Relaxed structures from a DFT study of Pt on C's site in C (Fd-3m)

They can include metastable forms, forms that only their symmetry keeps from distorting, and reference structures, such as a clean host or a free molecule. Many lattices were held, and may come from another functional. Learned potentials proposed many of the starting structures, and made any amorphous part.

A supercell with the defect (215 C and 1 Pt atoms, charge -1, net moment 1 μB), relaxed in HSE06:
216
Lattice="0 0 10.6793 0 -10.6793 0 10.6793 0 0" pbc="T T T"
C 4.276 -6.946 0.294
C 1.968 -4.638 0.317
C 7.584 -10.253 0.445
C 0.44 -10.237 0.443
C 4.011 -10.243 0.442
C 2.228 -8.474 0.446
C 9.342 -8.46 0.443
C 0.425 -6.671 0.448
C 7.574 -6.681 0.442
C 5.804 -4.898 0.446
C 9.335 -4.889 0.443
C 4.002 -3.094 0.448
C 7.567 -3.109 0.443
C 2.219 -1.326 0.442
C 5.79 -1.333 0.443
C 9.328 -1.318 0.445
C 5.86 -8.53 0.45
C 0.374 -3.044 0.452
Pt 3.126 -5.796 1.181
C 3.12 -9.356 1.336
C 6.717 -9.386 1.334
C 10.215 -9.364 1.337
C 4.993 -7.662 1.317
C 8.458 -7.569 1.335
C 6.686 -5.79 1.335
C 10.222 -5.78 1.337
C 8.451 -4 1.336
C 1.24 -3.91 1.322
C 3.11 -2.213 1.337
C 6.694 -2.206 1.336
C 10.195 -2.186 1.335
C 1.33 -0.441 1.336
C 4.899 -0.448 1.335
C 8.456 -0.446 1.334
C 1.286 -7.612 1.351
C 4.942 -3.956 1.351
C 2.224 -10.238 2.228
C 5.795 -10.246 2.227
C 9.337 -10.242 2.226
C 0.406 -8.493 2.225
C 4.018 -8.476 2.222
C 7.576 -8.465 2.227
C 5.807 -6.688 2.222
C 9.339 -6.675 2.228
C 0.421 -4.881 2.225
C 7.568 -4.894 2.227
C 2.211 -3.091 2.225
C 5.823 -3.076 2.224
C 9.333 -3.104 2.227
C 0.435 -1.323 2.227
C 4.006 -1.33 2.228
C 7.573 -1.327 2.225
C 2.06 -6.831 2.355
C 4.162 -4.73 2.354
C 1.327 -9.357 3.12
C 4.898 -9.355 3.117
C 8.456 -9.349 3.119
C 3.096 -7.599 3.134
C 6.685 -7.568 3.117
C 10.221 -7.571 3.121
C 1.296 -5.801 3.137
C 4.93 -5.766 3.134
C 8.454 -5.784 3.119
C 3.131 -3.965 3.136
C 6.687 -3.997 3.12
C 10.222 -4 3.119
C 1.33 -2.213 3.119
C 4.902 -2.211 3.121
C 8.452 -2.221 3.119
C 3.114 -0.444 3.119
C 6.679 -0.447 3.119
C 10.23 -0.443 3.119
C 0.441 -10.238 4.01
C 4.007 -10.24 4.011
C 7.565 -10.235 4.006
C 2.225 -8.483 4.03
C 5.786 -8.456 4.003
C 9.34 -8.458 4.01
C 0.414 -6.673 4.032
C 4 -6.67 3.997
C 7.57 -6.677 4.011
C 2.227 -4.897 3.999
C 5.813 -4.895 4.03
C 9.338 -4.892 4.011
C 0.442 -3.112 4.005
C 4.003 -3.084 4.032
C 7.568 -3.111 4.01
C 2.222 -1.328 4.011
C 5.788 -1.331 4.01
C 9.343 -1.334 4.007
C 3.113 -9.358 4.908
C 6.675 -9.345 4.894
C 10.234 -9.344 4.898
C 1.33 -7.568 4.903
C 4.893 -7.562 4.888
C 8.455 -7.567 4.899
C 3.114 -5.784 4.891
C 6.688 -5.783 4.908
C 10.219 -5.786 4.909
C 1.336 -4.005 4.89
C 4.898 -4 4.903
C 8.453 -4.002 4.899
C 3.116 -2.21 4.909
C 6.674 -2.225 4.898
C 10.233 -2.224 4.895
C 1.332 -0.444 4.899
C 4.897 -0.446 4.898
C 8.454 -0.445 4.896
C 2.225 -10.238 5.791
C 5.786 -10.235 5.783
C 9.344 -10.234 5.785
C 0.444 -8.455 5.789
C 4.005 -8.456 5.784
C 7.566 -8.456 5.783
C 2.224 -6.674 5.785
C 5.786 -6.675 5.784
C 9.34 -6.674 5.791
C 0.443 -4.893 5.785
C 4.005 -4.894 5.785
C 7.568 -4.895 5.791
C 2.224 -3.113 5.785
C 5.785 -3.114 5.789
C 9.343 -3.113 5.784
C 0.443 -1.334 5.784
C 4.004 -1.331 5.791
C 7.564 -1.335 5.785
C 1.334 -9.343 6.676
C 4.898 -9.348 6.668
C 8.456 -9.345 6.673
C 3.116 -7.565 6.674
C 6.678 -7.568 6.668
C 10.236 -7.565 6.677
C 1.335 -5.783 6.675
C 4.895 -5.786 6.674
C 8.455 -5.785 6.671
C 3.113 -4.005 6.675
C 6.673 -4.004 6.676
C 10.231 -4.001 6.67
C 1.332 -2.222 6.67
C 4.895 -2.226 6.677
C 8.453 -2.224 6.674
C 3.115 -0.446 6.671
C 6.675 -0.447 6.673
C 10.234 -0.444 6.674
C 0.445 -10.231 7.563
C 4.007 -10.245 7.551
C 7.567 -10.237 7.561
C 2.228 -8.455 7.564
C 5.791 -8.461 7.555
C 9.348 -8.455 7.563
C 0.445 -6.672 7.565
C 4.008 -6.677 7.564
C 7.575 -6.676 7.551
C 2.223 -4.892 7.566
C 5.786 -4.897 7.564
C 9.336 -4.893 7.554
C 0.44 -3.109 7.557
C 4.002 -3.115 7.565
C 7.561 -3.115 7.563
C 2.224 -1.326 7.554
C 5.785 -1.339 7.563
C 9.343 -1.333 7.562
C 3.121 -9.367 8.433
C 6.68 -9.35 8.449
C 4.906 -7.576 8.439
C 8.46 -7.568 8.447
C 6.697 -5.791 8.433
C 10.215 -5.779 8.436
C 1.325 -3.994 8.442
C 8.451 -4.002 8.448
C 3.109 -2.206 8.436
C 4.898 -0.45 8.447
C 1.332 -0.441 8.448
C 10.237 -9.342 8.453
C 1.34 -7.56 8.462
C 3.115 -5.785 8.461
C 4.89 -4.01 8.462
C 6.672 -2.228 8.453
C 10.23 -2.22 8.45
C 8.455 -0.445 8.452
C 2.226 -10.239 9.337
C 5.793 -10.248 9.336
C 9.347 -10.233 9.341
C 0.448 -8.452 9.347
C 4.015 -8.501 9.306
C 7.579 -8.463 9.336
C 5.832 -6.685 9.305
C 9.341 -6.674 9.338
C 0.403 -4.885 9.311
C 7.569 -4.895 9.337
C 2.215 -3.072 9.311
C 5.782 -3.118 9.347
C 9.332 -3.107 9.338
C 0.437 -1.323 9.337
C 4.005 -1.332 9.337
C 7.563 -1.337 9.341
C 2.235 -6.667 9.356
C 3.997 -4.905 9.356
C 1.337 -9.35 10.233
C 4.916 -9.373 10.227
C 8.461 -9.351 10.23
C 3.156 -7.63 10.206
C 6.703 -7.585 10.227
C 10.229 -7.563 10.234
C 4.96 -5.826 10.206
C 8.455 -5.785 10.23
C 1.274 -5.745 10.213
C 6.68 -4.006 10.233
C 10.208 -3.985 10.229
C 3.075 -3.944 10.213
C 1.315 -2.199 10.229
C 4.893 -2.22 10.234
C 8.449 -2.219 10.23
C 6.681 -0.452 10.23
C 3.115 -0.445 10.23
C 10.229 -0.44 10.23
